According to r²SCAN, a pair made of calcium substituting for hafnium and an interstitial hydrogen atom in monoclinic hafnium(IV) oxide (P2₁/c) (remark: the host may rearrange around Ca_Hf–H_i(+1)) has a (+/-) charge transition level above the VBM of 0.07 eV. According to r²SCAN, the (11-1) surface of Sr2Pt2In (C2/c) (ending in In over Sr) has a surface energy γ of 0.78 J/m^2.